compound, symmetry, system, theory, mean of the two principal surface stresses (tension positive) [N/m]
DyMo6S8, R-3, "(01-12) surface, ending in S over half a plane of S and Mo", r2SCAN meta-GGA, 1.0
(10-10)-oriented AlB2 surface, "P6/mmm, No. 191", terminated by a half-occupied layer of Al over B, r2SCAN meta-GGA, 2.3
YWN2, Pnma, "(001) surface, ending in N over W", r2SCAN meta-GGA, 1.7
(0001)-oriented Sc4N3 surface, "R-3m, No. 166", terminated by Sc over N, r2SCAN meta-GGA, 0.8
(110)-oriented TmAl2 surface, "Fd-3m, No. 227", terminated by a half-occupied layer of Al over TmAl, r2SCAN meta-GGA, 0.8
(001)-oriented Ti3B4 surface, "Immm, No. 71", terminated by Ti over B, r2SCAN meta-GGA, 3.0
Y2NiAs2, P63/mmc, "(10-10) surface, ending in As (out of Y2As) over 2 Y (out of Y2As) and Ni2As2", r2SCAN meta-GGA, 0.6
(101)-oriented Ni2CuZn3 surface, "P4/mmm, No. 123", terminated by NiZn over CuZn, r2SCAN meta-GGA, 1.6
(10-11)-oriented BaGdO2 surface, "R-3m, No. 166", terminated by a half-occupied layer of Gd over O, r2SCAN meta-GGA, 0.5
(112)-oriented La2Pd3AlSi4 surface, "P-4m2, No. 115", terminated by Pd over Si, r2SCAN meta-GGA, 1.2
PbSnTe2, P4/mmm, "(100) surface, ending in half a plane of PbTe over SnTe", r2SCAN+rVV10, 0.0
(101)-oriented CeRuB2 surface, "Pnma, No. 62", terminated by Ru over 2 Ce, r2SCAN meta-GGA, 2.6
(110)-oriented PtCu4 surface, "I4/m, No. 87", terminated by Cu over Cu and Pt, r2SCAN meta-GGA, 1.2
TlTi5Se8, C2/m, "(010) surface, ending in TlTi5Se8 over TlTi5Se8", r2SCAN meta-GGA, 0.0
(100)-oriented CsCl-type NiGa surface, -, terminated by a half-occupied layer of Ni over Ga, r2SCAN meta-GGA, 1.2
(111)-oriented B2 IrGa surface, -, terminated by a half-occupied layer of Ga over Ir, r2SCAN meta-GGA, 2.0
(101)-oriented EuRu2Ge2 surface, "I4/mmm, No. 139", terminated by a half-occupied layer of Eu over Ru, r2SCAN meta-GGA, 0.9
(311)-oriented C15 LuRh2 surface, "Fd-3m, No. 227", terminated by a half-occupied layer of Rh over Lu, r2SCAN meta-GGA, 2.4
(10-11)-oriented RbScO2 surface, "R-3m, No. 166", terminated by a half-occupied layer of Rb over O, r2SCAN meta-GGA, 0.4
(001)-oriented La2Al2Ge3 surface, "C2/m, No. 12", terminated by Ge over Al, r2SCAN meta-GGA, 1.2
(010)-oriented CrB-type ZrSi surface, -, terminated by Zr over Si, r2SCAN meta-GGA, -0.2
RuO2, Pa-3, "(111) surface, ending in 3 O over O", r2SCAN meta-GGA, 1.3
BaMn2P2, I4/mmm, "(101) surface, ending in half a plane of Ba over Mn", r2SCAN meta-GGA, -0.4
(100)-oriented Y3Co surface, "Pnma, No. 62", terminated by 2 Y over Co, r2SCAN meta-GGA, 1.4